How well do first-principles methods describe GdFe4Al8 (I4/mmm)?

### Lattice constant c
| source | value | notes |
|---|---|---|
| GGA-PBEsol | 4.965 Å | calculated |
| PBE+U | 5.031 Å | calculated |
| experiment | 5.01 Å | ThMn12 type, X-ray diffraction |

### Lattice constant a
| source | value | notes |
|---|---|---|
| PBE+U | 8.725 Å | calculated |
| GGA-PBEsol | 8.637 Å | calculated |
| experiment | 8.75 Å | ThMn12 type, X-ray diffraction |